Simulation summary

| compound | space group | system | functional | remark | result |
|---|---|---|---|---|---|
| the reaction Al(C2H5)2(Cp)* → Al(C2H5)(Cp)* + C2H5* on Al/Ir-terminated IrAl(110) | - | - | r2SCAN+rVV10//rev-vdW-DF2 | the same calculation in rev-vdW-DF2 missed its lab check; an adsorbate's ring lies on the surface, and has nearly left its metal | activation energy (E_a) relative to the adsorbed reactant state 0.45 eV |
| SiI2OCH(CH2N(CH3)2)(CH3) adsorbed on NiSi(010) with mixed Ni/Si termination (lattice axes ordered b < a < c) | - | - | rev-vdW-DF2 | the surface itself rearranges | intra-adsorbate O–Si bond length 1.67 Å; longest intra-adsorbate Si-I bond length 2.62 Å |
| RuCl2(CO)3* on Al-terminated RuAl(100) precovered by CH3* at 5.6 nm⁻² | - | cell cross-section 1.07 nm^2 | optB88-vdW//rev-vdW-DF2 | the same calculation in rev-vdW-DF2 missed its lab check on clean surfaces; the layer rearranges into a higher form than its reference, and a lower one may exist; an adsorbed state may be short-lived; it may split as it lands; it binds differently on the clean surface | adsorption energy difference from the bare surface (positive if weaker) 1.68 eV |
| amorphous In-Ga-O with In:Ga = 1:5 | - | Ga atom (bonded to 4 O; 2.97 Å from the defect) at interstitial H (charge -1; as H on metal; nearest metals Ga at 1.6 Å, Ga at 2.1 Å, In at 2.9 Å, Ga at 3.0 Å and Ga at 3.0 Å) | LAK on r2SCAN geometries | such values missed their lab check; a learned potential made the glass; usually not the lowest form at this charge; the sign means little, as η is near 1 | C_Q (e²qQ/h) of ⁷¹Ga -10.8 MHz |
| IrSi | Pnma | Ca on Ir's site, rich limits set by the pure elements or spontaneous vacancies, ignoring other compounds | PBEsol on r2SCAN geometries | not checked against measurements | defect formation energy of dissolved Ca, Ir-rich chemical potentials, bulk Ca reference 1.91 eV; defect formation energy of dissolved Ca, Si-rich chemical potentials, bulk Ca reference 0.46 eV |
| InGaZnO4 (space group R3m) doped with 1.4×10²¹ cm⁻³ Ta on 11.1% of the Zn sites | - | Ga/Zn layer-ordered crystal, periodic neutral dopants on C_s sites, pristine r2SCAN cell, no SOC | HSE06 on r2SCAN geometries | not checked against measurements; another form is close in energy, and other methods may prefer it | mean energy of the second-lowest majority-spin Ta d level in the conduction band relative to the VBM 5.79 eV; bottom of the second-lowest majority-spin Ta d level in the conduction band above the valence band edge 5.55 eV; top of the second-lowest majority-spin Ta d-derived conduction-band level, measured from the valence band maximum 5.92 eV; filling of the second-lowest majority-spin Ta d level in the conduction band 0.0 %; on-site Ta contribution to the second-lowest majority-channel Ta d state in the conduction band 54 % |
| ZrSiO4 | I41/amd | Al on Si's site next to interstitial H, in its lowest form at each charge | HSEsol | the pair may not be bound; not checked against measurements | relaxation volume (charge state -2, electron reservoir at the VBM) 8.6 Å3; trace of the relaxation volume tensor for q = -2, E_F at the CBM 0.5 Å3; dE_f/dε_∥ ((001) biaxial strain, tension positive, charge state -2, E_F = E_VBM) -27 meV/%; rate of change of the formation energy with uniaxial-stress tensile strain along [100], q = -2, Fermi energy at the valence band edge, lowest value over orientations -23 meV/%; maximum strain derivative of the defect formation energy over orientations, uniaxial tension along [100], charge state -2, Fermi level at the VBM -2 meV/% |
| cubic BN | F-43m, No. 216 | V_N at an undissociated perfect screw dislocation, 1/2⟨110⟩ Burgers vector, ⟨110⟩ line direction, most stable core configuration found, defect spacing 10.2 Å along the line | HSE06 on r2SCAN geometries | not checked against measurements | +1/-3 charge-state transition energy in the bulk crystal, away from the dislocation, referenced to the bulk valence band edge 4.51 eV |